DFT results

rev-vdW-DF2 run on the reaction MoCp2Cl2* → MoCp2Cl* + Cl* on Mo(110) precovered with 9.1 NH per nm², 1.75 nm² cell (remark: the layer has a lower arrangement that the search missed; the layer rearranges into a higher form than its reference, and a lower one may exist) finished: Mo-Cl distance in the transition state (breaking bond) = 2.66 Å, magnitude of the transition state's imaginary frequency (rigid slab) = 253 cm-1, net Bader charge on the adsorbate in the transition state = -0.81 e, zero-point correction to the forward barrier = 0.00 eV
rev-vdW-DF2 on r2SCAN+rVV10 geometries run on amorphous GeSe2, one Ne atom, at one cell's bottleneck, in a ring of 10 Ge and 10 Se atoms, centred 2.5 Å from the nearest atom of the undisturbed glass, closest contact Ne to Se 2.78 Å (remark: not checked against measurements; a learned potential made the glass) finished: barrier to permeation (highest point of the easiest path through the glass, relative to the free gas) = 0.24 eV, barrier to diffusion (highest point of the easiest path through the glass, relative to the lowest site) = 0.31 eV
PBEsol (partly with r2SCAN force constants) + T-matrix and Boltzmann transport run on w-AlN, Ru(Al), 1 × 10^20 defects per cm^3, each with charge -2 and 3 unpaired electrons, no phonon scattering by free carriers (remark: the same calculation in r2SCAN missed its lab check on dopants that give free carriers; the defect's scattering is probably a little low; leaves out scattering by the defect's spin or reorientation) finished: mean phonon-defect scattering rate (2 THz) = 6.1 ns⁻¹, mean phonon-defect scattering rate (3 THz) = 260 ns⁻¹, mean phonon-defect scattering rate (4 THz) = 73 ns⁻¹, mean phonon-defect scattering rate (6 THz) = 180 ns⁻¹, mean phonon-defect scattering rate (8 THz) = 170 ns⁻¹, mean phonon-defect scattering rate (12 THz) = 170 ns⁻¹
r2SCAN+rVV10 run on a shorted capacitor of wurtzite Al0.67Sc0.33N (0001) between Pt(111) electrodes, 8 cation planes thick, ordered alloy with zigzag chains of the rarer cation, fcc Pt strained to fit the film, single domain, with 1/3 O added for each outermost cation at its top interface, polarized toward the top interface (remark: not checked against measurements; an interface reacted) finished: out-of-plane electric field in the film (negative if it opposes the polarization) = -4.2 MV/cm